Simulation summary

1. decomposition of adsorbed Al(N(CH3)2)F2 to adsorbed AlF2 and N(CH3)2 on aluminum-terminated Al3Ti(110): rev-vdW-DF2 Al-N distance in the transition state (breaking bond) 2.90 Å, magnitude of the transition state's imaginary frequency (rigid slab) 167 cm-1, net Bader charge on the adsorbate in the transition state -1.43 e, zero-point correction to the forward barrier -0.04 eV
2. m-hafnium oxide, S atom occupying an O lattice site complexed with interstitial H, charge -1, on the O site with 3 Hf at 2.04 to 2.14 Å, atom: O with 3 Hf at 2.01 to 2.32 Å, 2.7 Å from the defect: HSE06 ΔSCF on r²SCAN geometries (remark: such values missed their lab check) core-level O 1s binding-energy shift (relative to the same site in the perfect crystal) -0.64 eV, core-level O 1s binding-energy shift (relative to the mean over O's sites in the perfect crystal) -0.90 eV
3. the aqueous oxidation of the In-Sb bond of In(OH)2(H2O)-SbH2 (a cluster model of InSb) by H2O2, 3 further explicit waters, etchant at 1 mol/L, an alternative to the lowest path found, multistep oxidation: LC-ωPBE-D3(BJ)/SMD//B3LYP-D4 (remark: this method missed its lab check; the metal has fewer neighbors than in many solids, so may react far more easily than its film; the metal may hold too few waters; ωB97M-V's barriers on metals are below measured ones) Gibbs energy barrier at 25 °C (largest rise from the reactants or any minimum reached first) 139.5 kJ/mol
4. Nb2PdS6 (C2/m), r2SCAN structure, axes b < c < a: LAK + Boltzmann transport with a constant mean free path (remark: not checked against measurements; without dispersion, so weakly bound layers or chains may lie too far apart; its Fermi surface is small, so slight doping could change this greatly; it has a gap, or nearly one, in some functional, so may be no metal) transverse orbital magnetoresistance Δρ/ρ (averaged over three axes, with field times mean free path at 100 T nm) 3.7 %, transverse orbital magnetoresistance Δρ/ρ (averaged over three axes, with field times mean free path at 1000 T nm) 97 %, longitudinal orbital magnetoresistance Δρ/ρ (averaged over three axes, with field times mean free path at 100 T nm) 2.4 %, longitudinal orbital magnetoresistance Δρ/ρ (averaged over three axes, with field times mean free path at 1000 T nm) 25 %
5. amorphous In-Ga mixed oxide with a molar In-to-Ga ratio of 3:1, O atom (bonded to 3 In; 3.01 Å from the defect) at interstitial H (charge +1; as a hydroxyl; nearest metals In at 2.5 Å, In at 2.6 Å, In at 2.8 Å, In at 2.9 Å and In at 2.9 Å): DFT-r2SCAN (remark: not checked against measurements; a learned potential made the glass; without the cell's charged background, about 0.2 eV higher per unit of positive charge; with the core hole its sign may differ) initial-state O 1s binding-energy shift (relative to its element's mean in the defect-free film) -0.22 eV, initial-state O 1s binding-energy shift (relative to the same atom without the defect) 0.31 eV
6. free-standing Hf0.5Zr0.5O2 slab (parent phase: tetragonal P42/nmc, orientation: (110), cation layers: 8), indexing cell 3.6 × 3.6 × 5.2 Å, alternate-plane Hf/Zr order, substitution per face: 2 × (2 F for one O) per 26 Å²: r²SCAN+rVV10 (remark: not checked against measurements; it may have no barrier to the lower form; only metastable) mean bond length of F bound to 2 cations (at the face with the lower vacuum level) 2.11 Å, mean Bader charge of F bound to 2 cations (at the face with the lower vacuum level) -0.74 e, mean bond length of O bound to 3 cations (at the face with the lower vacuum level) 2.10 Å, mean Bader charge of O bound to 3 cations (at the face with the lower vacuum level) -1.32 e
7. wz-AlN:Zn,Ta with 25% Zn and 12.5% Ta as percentages of all cation sites, fully relaxed Al30Zn12Ta6N48 supercell, one special quasi-random structure: DFT-r2SCAN (remark: the same calculation in r2SCAN+rVV10 missed its lab check) electromechanical coupling kt² 7.9 %
8. 2H-aluminum nitride, C atom occupying a N lattice site complexed with a Si atom occupying an Al lattice site, ground-state structure at each charge state q: DFT-r2SCAN (remark: not checked against measurements) lowest principal value of the elastic dipole (positive if it expands the crystal) (charge +1, Fermi level at the valence band top) -1.8 eV, middle principal value of the elastic dipole (positive if it expands the crystal) (charge +1, Fermi level at the valence band top) -1.2 eV, highest principal value of the elastic dipole (positive if it expands the crystal) (charge +1, Fermi level at the valence band top) 4.6 eV
9. indium gallium zinc oxide (R3m), Rh atom occupying a Zn lattice site: G₀W₀@r²SCAN + r²SCAN relaxation energies (remark: less sure for a partly filled d or f shell; an unsure finite-size correction; the host's gap may be too narrow; not converged with the cell's size; not checked against measurements) transition level above valence band (+3/+2) 0.92 eV
10. Si0.5Ge0.5(100)-(2×1), with one Cl on each dimer atom, after replacing 4.9 Cl per nm² by F, removal of one surface atom as SiF3(g), surface unit cell of 1.23 nm²: RPBE//r²SCAN+rVV10 (remark: not checked against measurements; a rebuilt layer, which a real surface needn't reach; an upper bound; one random arrangement of the alloy) removal energy (at the easiest site found, with any ligands taken from the surface) 2.08 eV
11. O-site N dopant in amorphous InGaZnO (In/Ga/Zn = 4/1/1), O site, d(In–O) = 2.11, 2.11, 2.11 Å in the defect-free cell: DFT-HSE06 (remark: a learned potential made the glass; not checked against measurements, and a related check on crystals missed; a single hole may be bound too weakly; one site in one model; may include the glass's own relaxation) transition level below conduction band (+1/0) 1.12 eV, transition level below conduction band (0/-1) 0.66 eV, transition level above valence band (+1/0) 1.10 eV, transition level above valence band (0/-1) 1.57 eV
12. wurtzite Al0.67Sc0.33N doped with 4.17% Y on the cation sites, zero pressure, one Al30Sc16Y2N48 SQS, single-domain state: DFT-PBEsol (remark: not checked against measurements) elastic constant C11 283 GPa, elastic constant C12 149 GPa, elastic constant C13 131 GPa, elastic constant C33 172 GPa, elastic constant C44 96 GPa
13. amorphous In-Ga mixed oxide with a molar In-to-Ga ratio of 1:2, In atom (neighbours O at 2.07, 2.11, 2.12 and 2.35 Å; nearest metal Ga at 3.20 Å; 2.1 Å from the defect) at an O vacancy (charge +1; the missing O was bonded to 2 In and 1 Ga; nearest metals Ga at 1.9 Å, In at 2.1 Å, In at 2.7 Å, Ga at 3.5 Å and Ga at 3.5 Å): DFT-r2SCAN (remark: not checked against measurements; a learned potential made the glass; this method's Ga and In couplings were 30 to 70% too small in two measured radicals; the isotropic part lacks core polarization; this form is never the stable one in HSE06) isotropic ¹¹⁵In hyperfine coupling 1446 MHz, principal ¹¹⁵In hyperfine value (smallest in size) 1386 MHz, principal ¹¹⁵In hyperfine value (middle in size) 1389 MHz, principal ¹¹⁵In hyperfine value (largest in size) 1564 MHz
14. tetragonal (P42/nmc) Hf0.5Zr0.5O2 with Ti on 37.5% of the cation sites, stress-free, one quasi-random Ti12Hf10Zr10O64 cell: r²SCAN+rVV10 (remark: the tetragonal cell is distorted, and is tetragonal only on average) volume per cation site 32.43 Å³
15. bare Mo(110), MoO2Cl2 adsorbed on a full inhibitor layer of methanesulfonic acid (bound by MeSO3H → CH3SO3* + ½ H2; 5.9 per nm²), 1.54 nm² cell: optB88-vdW//r²SCAN+rVV10 (remark: not checked against measurements) molecular adsorption energy (negative if bound) -0.96 eV
16. CH3C(CH2)NC(CH3)NC(CH3)CH3 adsorbed on Ni-terminated δ-Ni2Si(100) (axes b < a < c): rev-vdW-DF2 (remark: this method missed its lab check) adsorption energy (negative if bound) -2.90 eV, formation energy (against CH4(g), NH3(g) and H2(g)) 6.27 eV
17. aqueous Si-O scission with HCl as the etching species (Si(OSiH3)3-OH cluster for SiO2), 3 extra explicit H2O, [preassociated etchant] = 1 M, direct route, no adduct: ωB97M-V/C-PCM//B3LYP-D4 (remark: this method missed its lab check) Gibbs energy barrier at 25 °C (largest rise from the reactants or any minimum reached first) 76.3 kJ/mol, log10 of the Eyring rate per bond in s⁻¹ (25 °C, 1 mol/L of preassociated etchant) -0.6
18. the gas-phase dissociative electron attachment e⁻ + TeI2 → TeI⁻ + I: ωB97M-V//ωB97X-D3(BJ) (remark: not checked against measurements) thermochemical threshold energy at 0 K -0.97 eV
19. bare ruthenium(0001), reaction [C4H7O2]* + Hf(NMe2)4 → NMe2* + [C4H7O2]Hf(NMe2)3* (Hf(NMe2)4 = tetrakis(dimethylamido)hafnium) at a full inhibitor layer of butanoic acid (bound by nPrCOOH → C4H7O2* + ½ H2; 6.3 per nm²), 1.57 nm² surface unit cell: r²SCAN+rVV10 (remark: not checked against measurements; a surface atom is drawn up, over an unknown barrier; from a constrained structure, not a true saddle) transition-state energy (relative to the separated reactants) 8.49 eV, activation barrier (from the adsorbed state) 9.06 eV
20. solution-phase equilibrium [Ru(OH)(H2O)5]⁺ ⇄ [Ru(OH)2(H2O)4] + H⁺ (solvent: water): ωB97M-V/SMD//B3LYP-D4 with 12 explicit outer waters (remark: this method missed its lab check; the method's mean absolute error on like measurements is 1.6 log units) pKa at 25 °C 10.3, standard Gibbs energy of reaction at 25 °C 58.7 kJ/mol
21. clean Ge(111) 2×2 surface with Ge adatoms, reaction Si2H6(g) → SiH3* + SiH3* (dissociative adsorption; SiH3 goes to the Ge adatom and SiH3 to the Ge rest atom) at an adatom and the nearest rest atom (bare Ge and bare Ge), surface cell area 1.66 nm²: transition-state theory on HSE06-D3(BJ)//r²SCAN+rVV10 (remark: r2SCAN+rVV10 missed its lab check on barriers) log10 of the rate of crossing the barrier in s⁻¹ (from the gas at 1 Torr, per free site, 300 °C) -1.0, log10 of the rate of crossing the barrier in s⁻¹ (from the gas at 1 Torr, per free site, 400 °C) -0.6, log10 of the rate of crossing the barrier in s⁻¹ (from the gas at 1 Torr, per free site, 500 °C) -0.2, log10 of the rate constant of crossing the barrier in s⁻¹ (from the adsorbed state, 300 °C) 4.0, log10 of the rate constant of crossing the barrier in s⁻¹ (from the adsorbed state, 400 °C) 5.1, log10 of the rate constant of crossing the barrier in s⁻¹ (from the adsorbed state, 500 °C) 5.8
22. Ni in fcc Cu: grain-boundary diffusion, Σ9 (221)[1-10] symmetric tilt: DFT-PBEsol (remark: the same calculation in r2SCAN missed its lab check) segregation energy from its most stable site in bulk Cu (negative if bound) 0.00 eV
23. gas-phase ion-pair formation e⁻ + Ru(acac) → Ru⁺ + acac⁻ + e⁻, acac: acetylacetonato: B2GP-PLYP-D3(BJ)//ωB97X-D3(BJ) (remark: not checked against measurements; a ground state's spin is unsure; an atom's spin-orbit lowering may be too small) thermochemical threshold energy at 0 K 7.72 eV
24. the aqueous cleavage of the Si-Cl bond of SiCl3-Cl by HF, 3 further explicit waters, etchant at 1 mol/L, associative path: r²SCAN-D4/SMD//B3LYP-D4 (remark: this method missed its lab check) Gibbs energy of the reactant complex relative to the separated reactants (25 °C) 34.1 kJ/mol, Gibbs energy of the first transition state relative to the separated reactants (Si-F forms and 2 H transfers, 25 °C) 53.9 kJ/mol, Gibbs energy of the intermediate relative to the separated reactants (adduct, 25 °C) 0.0 kJ/mol, Gibbs energy of the second transition state relative to the separated reactants (Si-Cl breaks, 25 °C) 7.5 kJ/mol, Gibbs energy of the product complex relative to the separated reactants (25 °C) -16.0 kJ/mol